lone W atom adsorbed on Cu(100) with both in-plane lattice constants expanded by 3% by r²SCAN+rVV10 (remark: functionals disagree on its spin) -> nearest-neighbor Cu distance at the saddle point of the minimum-barrier hop 2.38 angstrom, saddle-point height over the outermost atom of the clean surface, lowest-energy hopping path 1.69 angstrom, Bader charge at the saddle point for the most favorable hop 0.25 e, size of the adatom's Hirshfeld spin moment at the activated state of the easiest hop 3.65 μB